{"formula": "OH-terminated amorphous SiO2 (4.1 OH nm⁻²)", "case": "reaction O-H* + Ru(EtCp)2 → O-Ru(EtCp)* + EtCpH (Ru(EtCp)2 = bis(ethylcyclopentadienyl)ruthenium) at a full inhibitor layer of 2,2,6,6-tetramethyl-3,5-heptanedione (enol) (bound by Hthd + OH* → C11H19O2* + H2O; 1.4 per nm²), 1.45 nm² periodic slab, gas held at 10 Pa", "xc": "transition-state theory on r2SCAN+rVV10", "remark": "not checked against measurements; one patch of a glass that a learned potential made; the reference layer relaxed to a lower form; the slab has a lower form; with estimated vibrations", "log10(r_net / s⁻¹) per site at 150 °C, competing reactions neglected": -34.6, "log10(r_net / s⁻¹) per site at 250 °C, competing reactions neglected": -27.8, "log10(r_net / s⁻¹) per site at 350 °C, competing reactions neglected": -23.4}